Simulation summary

* CH$_2$NH* → CHNH* + H* on Hf/N-terminated HfN(100): RPBE//rev-vdW-DF2 (remark: the program warned about an electronic state) reaction barrier measured from the adsorbed reactant 0.79 eV, apparent activation energy relative to the gas-phase reactant -0.66 eV
* ligand dissociation (Al(N(CH$_3$)$_2$)3Cl* → Al(N(CH$_3$)$_2$)2Cl* + N(CH$_3$)$_2$*) on the Al/Rh termination of RhAl(110): rev-vdW-DF2 (remark: this method missed its lab check; the barrier may be too low, as DFT didn't follow the whole path) reaction barrier measured from the adsorbed reactant 0.71 eV
* elementary step CH$_2$CH$_2$OH* + * → CH$_2$CHOH* + H* on Mo(110): optB88-vdW//rev-vdW-DF2 (remark: the same calculation in rev-vdW-DF2 missed its lab check) reaction barrier measured from the adsorbed reactant 0.43 eV
* reaction acac* → CH3C(CH)O* + CH3CO* on Al-terminated RuAl(100), acac: acetylacetonate: RPBE//rev-vdW-DF2 reaction barrier measured from the adsorbed reactant 0.36 eV
* the reaction RhH(PF3)* → RhH* + PF3* on Rh(111): optB88-vdW//rev-vdW-DF2 (remark: the same calculation in rev-vdW-DF2 missed its lab check; a ligand is bound by another atom than usual) reaction barrier measured from the adsorbed reactant 0.20 eV
* reaction CH2* → CH* + H* on Si-terminated ZrSi2(021) (axes c < a < b): optB88-vdW//rev-vdW-DF2 (remark: the same calculation in rev-vdW-DF2 missed its lab check) reaction barrier measured from the adsorbed reactant 0.83 eV
* the reaction SiF2N(CH3)2* → N(CH3)2* + SiF2* on Si-terminated C49-TiSi2(021) (axes a < c < b): rev-vdW-DF2 (remark: this method missed its lab check) reaction barrier measured from the adsorbed reactant 0.75 eV
* CNC(CH3)NCO(a) → CH3C(N)NC(a) + CO(a) on the iridium (111) surface: r2SCAN+rVV10//rev-vdW-DF2 (remark: the same calculation in rev-vdW-DF2 missed its lab check) reaction barrier measured from the adsorbed reactant 0.69 eV
* reaction AlH2(N(CH3)3)* → AlH2* + N(CH3)3* on Al-terminated γ-TiAl(110): rev-vdW-DF2 (remark: this method missed its lab check) reaction barrier measured from the adsorbed reactant 0.57 eV
* reaction SiI* → I* + Si* on Si-terminated TiSi(210) (axes b < c < a): r2SCAN+rVV10//rev-vdW-DF2 (remark: the same calculation in rev-vdW-DF2 missed its lab check) reaction barrier measured from the adsorbed reactant 0.15 eV
* the reaction Al(Me-amd)I* → AlI* + Me-amd* on Al/Ir-terminated IrAl(110), Me-amd: N,N'-dimethylacetamidinate: rev-vdW-DF2 (remark: this method missed its lab check; DFT didn't follow the whole path) reaction barrier measured from the adsorbed reactant 0.59 eV
* elementary step CH$_3$C(N)NC(CH$_2$)CH$_2$O* + * → CH$_3$C(N)NC(CH$_2$)CH$_2$* + O* on Cu(111): optB88-vdW//rev-vdW-DF2 (remark: the same calculation in rev-vdW-DF2 missed its lab check) reaction barrier measured from the adsorbed reactant 0.95 eV
* the reaction AlHCl2* → AlHCl* + Cl* on Co(0001): RPBE//rev-vdW-DF2 (remark: a bond is so stretched that an adsorbate may be little more than its pieces; the path may not begin at the reactant's pose; the top lies below the separated reactants or products) reaction barrier measured from the adsorbed reactant -0.02 eV
* CH$_2$CCCCH$_2$* → CH$_2$CCCCH* + H* on Co/Si-terminated CoSi$_2$(110): RPBE//rev-vdW-DF2 reaction barrier measured from the adsorbed reactant 0.75 eV, apparent activation energy relative to the gas-phase reactant -1.11 eV
* the reaction CNH* → NH* + C* on Si-terminated MnP-type RhSi(011) (axes b < a < c): r2SCAN+rVV10//rev-vdW-DF2 (remark: the same calculation in rev-vdW-DF2 missed its lab check; the barrier may be too low, as DFT didn't follow the whole path) reaction barrier measured from the adsorbed reactant 2.48 eV
* CH$_3$CH(CH$_3$)OH* → CH$_3$CH(CH$_3$)O* + H* on N/Ti-terminated TiN(100): r2SCAN+rVV10//rev-vdW-DF2 (remark: the same calculation in rev-vdW-DF2 missed its lab check) reaction barrier measured from the adsorbed reactant 0.35 eV, apparent activation energy relative to the gas-phase reactant -0.59 eV
* C$_2$H$_2$* → CHC* + H* on Ni/Si-terminated NiSi(111): optB88-vdW//rev-vdW-DF2 (remark: the same calculation in rev-vdW-DF2 missed its lab check) reaction barrier measured from the adsorbed reactant 1.90 eV, apparent activation energy relative to the gas-phase reactant -0.82 eV
* the reaction HBr* → Br* + H* on Si-terminated tetragonal WSi2(112): rev-vdW-DF2 (remark: this method missed its lab check) reaction barrier measured from the adsorbed reactant 0.00 eV, apparent activation energy relative to the gas-phase reactant -0.30 eV
* elementary step CH$_3$N(C)CH$_2$C* + * → CH$_3$N(C)CHC* + H* on Ni(111): RPBE//rev-vdW-DF2 reaction barrier measured from the adsorbed reactant 1.13 eV
* the reaction Ru(acac)2* → Ru(acac)* + acac* on Ru(10-15), acac: acetylacetonate: optB88-vdW//rev-vdW-DF2 (remark: the same calculation in rev-vdW-DF2 missed its lab check; the barrier may be too low, as DFT didn't follow the whole path) reaction barrier measured from the adsorbed reactant 0.30 eV
* splitting of chemisorbed SiH$_3$Cl into adsorbed SiH$_3$ and a chlorine adatom on Si-terminated Mo$_3$Si(110): optB88-vdW//rev-vdW-DF2 (remark: the same calculation in rev-vdW-DF2 missed its lab check) reaction barrier measured from the adsorbed reactant 0.24 eV, apparent activation energy relative to the gas-phase reactant -1.19 eV
* loss of hydrogen to the surface, cyclo[CH(SiH$_2$)CHCHCHCH]* → cyclo[CH(SiH)CHCHCHCH]* + H*, on Ni-terminated δ-Ni$_2$Si(100) (axes b < a < c): rev-vdW-DF2 (remark: this method missed its lab check) reaction barrier measured from the adsorbed reactant 0.24 eV
* the reaction AlH2(iPr-amd)* → AlH(iPr-amd)* + H* on Al-terminated θ-CuAl2(001), iPr-amd: N,N'-diisopropylacetamidinate: RPBE//rev-vdW-DF2 (remark: the reactant is unbound in this method, so this means little; the top lies below the separated reactants or products) reaction barrier measured from the adsorbed reactant -0.44 eV
* the reaction SiClCH3* → SiCH3* + Cl* on Si-terminated tetragonal MoSi2(112): RPBE//rev-vdW-DF2 reaction barrier measured from the adsorbed reactant 0.32 eV